Computed values

Q: What does r2SCAN+rVV10 give for monoclinic (P21/c) ZrO2 with Sc on 6.25% of the cation sites and compensating vacancies on 1.56% of the O sites (clamped to the polar phase's (111) plane at +3% biaxial strain, in its own lowest orientation, one quasi-random Zr30Sc2O63 cell)?
A: The mean Born effective charge on Sc atoms is 3.92 e, the mean Born effective charge on Zr atoms is 5.28 e and the mean Born effective charge on O atoms is -2.64 e.

Task: estimate the PBE0-D3(BJ)/SMD//B3LYP-D4 with no outer waters and a literature proton hydration energy result for the aqueous equilibrium [Ce(OH)(H2O)7]²⁺ ⇌ [Ce(OH)2(H2O)5]⁺ + H2O + H⁺ (remark: the same calculation in ωB97M-V/SMD missed its lab check; the method's mean absolute error on like measurements is 4.1 log units).
Answer: −log K_a at 25 °C 10.5

Task: estimate the r2SCAN+rVV10 result for Mg-doped polar orthorhombic HfO2 (Pca2₁) with Mg on 3.12% of cation sites and charge-compensating vacancies on 1.56% of O sites ((111) film at -3% biaxial strain, one quasi-random Hf31MgO63 cell) (remark: not checked against measurements).
Answer: mean static relative permittivity at constant strain 19.8, κ along the surface normal of the film (static, fixed strain) 21.8, ⟨ε_∞⟩ 4.68, ε_aa(0) at fixed strain, a being the long axis 17.3, ε_b at fixed strain (static) 20.4 and ε_33^S (static, polar axis c) 21.7

Task: estimate the RPBE//rev-vdW-DF2 result for the SiClCH3* fragmentation step giving CH3* + SiCl* on a NiSi(111) slab with an Ni/Si mixed termination (remark: not checked against measurements).
Answer: reaction energy relative to isolated adsorbed species, without coadsorbate interactions -0.69 eV

Task: estimate the r2SCAN+rVV10 result for the reaction [C6H6N]* + TiCl4 → Cl* + [C6H6N]TiCl3 at a full inhibitor layer of aniline (bound by aniline → C6H6N* + ½ H2; 4.5 per nm²) on bare TiN(100) (1.78 nm² cell) (remark: not checked against measurements; from a constrained structure, not a true saddle; its electronic state is in doubt; the true top may be higher).
Answer: barrier height measured from the adsorbed state 2.31 eV

Task: estimate the r2SCAN+rVV10 result for Ta(NMe2)5 adsorbed on Ru(0001), with a quarter layer of O in hcp hollows (2×2) (coverage 0.99 per nm², intact).
Answer: shortest bond from adsorbate H to surface Ru 1.94 Å, largest change in C-H bond length on adsorption 0.062 Å, largest change in Ta-N bond length on adsorption 0.034 Å and largest change in C-N bond length on adsorption -0.032 Å

Task: estimate the ωB97X-D3(BJ) result for gaseous IrMe(CO)⁻ (doublet, anion of: carbonyl(methyl)iridium).
Answer: q_Hirshfeld(Ir) -0.24 e, sum of Hirshfeld atomic charges over the CH3 ligand -0.41 e, Hirshfeld fragment charge of CO -0.36 e, integrated spin density on the Ir atom (Hirshfeld partitioning) 1.06, Hirshfeld-partitioned spin population of the methyl fragment 0.01 and Hirshfeld spin population of the CO ligand -0.06

Task: estimate the transition-state theory with Eckart tunneling on PW6B95-D3(BJ)//ωB97X-D3(BJ) result for the abstraction SiBr4(g) + CH3(g) → SiBr3(g) + CH3Br(g).
Answer: log10(k_∞/cm³ molecule⁻¹ s⁻¹) at 100 °C -22.3, log10(k_∞/cm³ molecule⁻¹ s⁻¹) at 200 °C -20.3, log10(k_∞/cm³ molecule⁻¹ s⁻¹) at 300 °C -19.0 and log10(k_∞/cm³ molecule⁻¹ s⁻¹) at 400 °C -18.1

Task: estimate the r2SCAN+rVV10 result for the reaction Ge2H5* → GeH2* + GeH3* (decomposition of an adsorbed fragment; the group's GeH3 moves to a surface Si atom that is two bonds from its site, and its Ge atom bonds to a surface Si atom that is three or more bonds from its site) at the two atoms of one dimer (Si-Ge2H5 and Si-H) on otherwise clean Si(001)-2×1 (2.36 nm² cell) (remark: other bonds change too; the path was followed in a higher electronic state; the surface rearranged as it relaxed).
Answer: ZPVE correction to the barrier height, referenced to the path's starting point -0.02 eV

Q: What does DD-RSH-CAM give for chlorine replacing oxygen in ferroelectric lithium metatantalate (R3c, no. 161) (remark: this method missed its lab check)?
A: The (+1/0) donor level above the valence band is 5.87 eV and the donor ionization energy (+1/0) is 0.75 eV.

Task: estimate the DFT-LDA result for perovskite SrTiO3 with 4 Sr replaced by Ca in a supercell of 8 formula units (one quasi-random cell, (001) film clamped to the lattice of LaNiO3, space group Pm) (remark: not checked against measurements; the perovskite cell's tilts and polarity may come from its cation order; for one orientation of the dopants).
Answer: strain energy relative to the unstrained cell 35.2 meV per formula unit

Task: estimate the r2SCAN+rVV10 result for the antipolar Pbca phase of Hf0.5Zr0.5O2 (clamped to the polar phase's (111) plane at +1% biaxial strain, in its own lowest orientation, one quasi-random Hf16Zr16O64 cell) (remark: not checked against measurements).
Answer: computed band gap 4.45 eV

Q: What does ωB97M-V//ωB97X-D3(BJ) give for the unimolecular decomposition InF3⁻ → F⁻ + InF2 in vacuum (remark: not checked against measurements)?
A: The fragmentation energy at 0 K is 3.49 eV.

Task: estimate the PBEsol ΔSCF on r2SCAN+rVV10 geometries result for a surface In atom (bonded to 5 O; 1.5 Å below the adsorbate-free surface's top heavy atom) beside the adsorbed product of the step O-H* + Hf(NEtMe)4 → O-Hf(NEtMe)3* + HNEtMe on hydroxyl-terminated bixbyite In2O3(111) with 3.4 bridging OH groups per square nanometer (coverage 0.56 per nm²) (remark: its lab check passed, but had no case like this; the product may have lower forms; less sure, as electrons probably drifted into a level that the hole pulls down).
Answer: In 3d5/2 core-level shift with respect to the substrate line 0.36 eV

Q: What does HSE06 ΔSCF on r2SCAN geometries give for an O atom (neighbours Zn at 1.94 Å (which has 4 O), Zn at 2.05 Å (5 O), In at 2.09 Å (5 O), In at 2.24 Å (5 O); 2.53 Å from the defect) at interstitial H (charge -1; as H on metal; nearest metals Zn at 1.6 Å, Zn at 1.8 Å, In at 2.2 Å, Zn at 2.6 Å and Zn at 3.4 Å) in indium zinc oxide (amorphous, 1 In per 3 Zn) (remark: not checked against measurements; a learned potential made the glass; usually not the lowest form at this charge; includes a lasting rearrangement of the glass; without the cell's charged background, about 0.2 eV higher per unit of positive charge)?
A: The O 1s core-level binding energy shift relative to the O average in the defect-free film is 0.10 eV.

Q: What does ωB97M-V//ωB97X-D3(BJ) give for the electron-induced heterolytic dissociation Cr(CO)5 → Cr(CO)4⁻ + CO⁺ in the gas phase (remark: not checked against measurements)?
A: The 0 K thermochemical threshold energy is 14.24 eV.

Task: estimate the hybrid DFT (HSE06) result for niobium replacing silicon in 4H-carborundum (on the 2a site with 4 C neighbours at a mean 1.88 Å).
Answer: nearest-neighbour Nb–C distance, charge state +1 2.01 Å, Nb dopant offset from the lattice site at q = +1 0.06 Å, nearest-neighbour Nb–C distance, charge state 0 2.03 Å, Nb dopant offset from the lattice site at q = 0 0.16 Å, nearest-neighbour Nb–C distance, charge state -1 2.07 Å and Nb dopant offset from the lattice site at q = -1 0.28 Å

Q: What does r2SCAN + Landauer transport give for interstitial C at the asymmetric 52.2° grain boundary (3 -4 0)/(2 -11 10) (Σ75) in bcc Mo (site ranked 102 of 140 from the most stable by a learned potential, 0.67 solute atoms per nm²) (remark: this method missed its lab check on pure metals' clean boundaries)?
A: The solute-induced increase in specific grain boundary resistance is 0.060 fΩ m², the RA product is 1.00 fΩ m², the average probability that an electron coming from the (3 -4 0) grain is reflected is 54.5 %, the average probability that an electron coming from the (2 -11 10) grain is reflected is 53.8 % and the Landauer conductance per unit area is 0.5394 ×10¹⁵ S/m².

Task: estimate the hybrid DFT (HSE06) result for interstitial hydrogen near the interfaces of a HfO2/SiO2 bilayer dielectric on Si(110) (2.3 Å into the amorphous HfO2 from interface 3, the second interface of SiO2 with HfO2, bonded to 1 O at charge +1, bonded to 3 Hf at charge -1) (remark: one site in one model; one charge is only metastable; its depth differs with its charge; this method missed its lab check; includes rebonding).
Answer: configuration coordinate displacement ΔQ for the +1/-1 transition 12.8 amu^½ Å

Q: What does r2SCAN+rVV10//rev-vdW-DF2 give for TiP-type hafnium monophosphide (remark: not checked against measurements)?
A: The enthalpy of formation at 298 K from solid Hf and black phosphorus (harmonic approximation) is -1.456 eV/atom.

Task: estimate the rev-vdW-DF2 result for BF3 adsorbed on the clean Ir(111) surface (coverage 0.98 per nm², intact) (remark: the same calculation in r2SCAN+rVV10 missed its lab check).
Answer: E_ads (negative for stable adsorption) -0.20 eV

Q: What does PBEsol ΔSCF on r2SCAN+rVV10 geometries give for a C atom (bonded to 3 H and N; one of 6 alike) of intact adsorbed ZrCp(NMe2)3 on bare RuAl(110) (coverage 1.00 per nm²) (remark: not checked against measurements)?
A: The C 1s core-level shift with respect to C bound to 3 H and N in gaseous ZrCp(NMe2)3 after adding the adsorbate-free surface's work function is -0.53 eV.

Task: estimate the DFT (r2SCAN) result for a Ga atom (bonded to 4 O; 3.09 Å from the defect) at interstitial H (charge -1; as H on metal; nearest metals Ga at 1.7 Å, Zn at 1.8 Å, Ga at 3.1 Å, In at 3.4 Å and In at 3.5 Å) in reduced-density amorphous InGaZnO4 (ρ = 4.75 g cm⁻³) (remark: such values missed their lab check; a learned potential made the glass; usually not the lowest form at this charge).
Answer: ⁷¹Ga quadrupole coupling C_Q (eQV_zz/h) 21.1 MHz and asymmetry η_Q of the quadrupole coupling tensor 0.48

Task: estimate the r2SCAN+rVV10 result for B-doped wurtzite Ga0.75Sc0.25N with B on 16.7% of cation sites (stress-free, one quasi-random Ga28Sc12B8N48 cell, lowest unconstrained path found for polarization reversal in 48 formula units).
Answer: volume per cation site at the transition state 22.53 Å3, axial ratio c/a of the saddle-point configuration 1.553 and computed band gap (at the transition state) 2.71 eV

Task: estimate the optB88-vdW//rev-vdW-DF2 result for CoH(PF3)* → CoH* + PF3* on Si-terminated CoSi2(111) (remark: the same calculation in rev-vdW-DF2 missed its lab check; the barrier may be too low, as DFT didn't follow the whole path).
Answer: reaction barrier measured from the adsorbed reactant 1.44 eV

Q: What does ωB97M-V//ωB97X-D3(BJ) give for the gas-phase dissociation OsMe4⁻ → OsMe3⁻ + CH3 (remark: not checked against measurements)?
A: The fragmentation energy at 0 K is 2.51 eV.

Q: What does ωB97M-V//ωB97X-D3(BJ) give for the gas-phase dissociative ionization e⁻ + GeH2(CO) → GeH(CO)⁺ + H + 2 e⁻ (remark: not checked against measurements)?
A: The 0 K thermochemical threshold energy is 10.32 eV.

Task: estimate the a collision-limit estimate on ωB97M(2)//PBE0-D3(BJ) result for the gas-phase reaction ZnMe2(NH3) → ZnMe2 + NH3 (remark: not checked against measurements).
Answer: log10 of the upper-bound first-order rate constant (s⁻¹) in the high-pressure limit at 200 °C 12.3, log10 of the upper-bound first-order rate constant (s⁻¹) in the high-pressure limit at 300 °C 12.8 and log10 of the upper-bound first-order rate constant (s⁻¹) in the high-pressure limit at 400 °C 13.1

Q: What does scalar-relativistic PBE0 give for an isolated neutral N–Si atom pair (lowest electronic state found, classical scattering by the repulsive part of the potential, by centre-of-mass energy) (remark: not checked against measurements)?
A: The transport cross-section σ_tr at E = 100 eV is 1.96 Å², the transport cross-section σ_tr at E = 300 eV is 0.979 Å² and the transport cross-section σ_tr at E = 1000 eV is 0.410 Å².

Task: estimate the RPBE//rev-vdW-DF2 result for the elementary step *Al(N(CH3)2)3F → *Al(N(CH3)2)3 + *F over the Al-terminated Al3Ti (110) facet.
Answer: reaction barrier measured from the adsorbed reactant 0.43 eV

Q: What does B2GP-PLYP-D3(BJ)//ωB97X-D3(BJ) give for gaseous GeH3 (name: germyl radical) (remark: not checked against measurements)?
A: The ionisation energy (vertical) is 8.69 eV, the adiabatic IE is 7.90 eV, the EA_v is 0.94 eV, the EA_adiab is 1.52 eV and the vertical electron detachment energy of the anion is 2.07 eV.

Q: What does binary-encounter-Bethe (BEB) theory on Hartree-Fock orbitals with an ωB97M-V threshold give for gaseous AsOI (name: iodooxoarsenic) (remark: not checked against measurements)?
A: The Maxwellian electron-impact ionization rate coefficient at T_e = 2 eV is 3.7e-16 m³/s, the Maxwellian electron-impact ionization rate coefficient at T_e = 3 eV is 2.8e-15 m³/s, the Maxwellian electron-impact ionization rate coefficient at T_e = 5 eV is 1.7e-14 m³/s and the Maxwellian electron-impact ionization rate coefficient at T_e = 10 eV is 7.8e-14 m³/s.